DFT results

compound & space group & theory & result \\
\hline
MgTi3N4 & Pm-3m & r²SCAN & ρ_calc 4.90 g/cm³; energy relative to competing phases 7 meV atom⁻¹; atomisation energy per atom 6.13 eV/atom; total DOS at the Fermi energy 0.24 per eV per atom \\
Sr4SnBi4 & P-43n & r2SCAN+rVV10 & bulk modulus B_0 33 GPa \\
NbBi & P4/nmm & r²SCAN & atomic volume 25.1 A^3/atom \\
Mn₃FeGe₂ & Ibam & r²SCAN & maximum local magnetic moment 3.72 μB; volume magnetization μ_0M 0.00 T; abs(P(E_F)) 0.00 %; min(E_non-FM) − E_FM -18 meV per magnetic atom \\